Crystal	System	Functional	Remark	Defect-induced increase in the s-electron population of the atom's sphere
amorphous InGaZnO4	Zn atom (with a share of the trapped electrons; neighbours O at 1.92, 1.96 and 2.01 Å; nearest metal In at 2.63 Å; 2.15 Å from the defect) at an O vacancy holding one H (charge -1; as H on metal; the missing O was bonded to 2 In and 1 Zn; nearest metals In at 1.9 Å, Zn at 2.2 Å, In at 2.2 Å, Ga at 3.3 Å and Ga at 3.6 Å)	r²SCAN	a learned potential made the glass; it may ionize in a larger cell; metals trap two of the electrons, and in HSE06 such forms are almost never as stable as charge +1; includes a lasting rearrangement of the glass	0.07